## MnNi₁₀ (C2/m), +2.4% strain applied along the [010] axis
MEAM (force field) results
energy relative to the unstrained structure: 2.863 meV atom⁻¹
stress along the uniaxial loading direction (positive for tension): 3.531 GPa

## NbOBr₂I (C2)
r2SCAN+D3(BJ) results
directionally averaged hole effective mass (harmonic mean): 2.318 m_0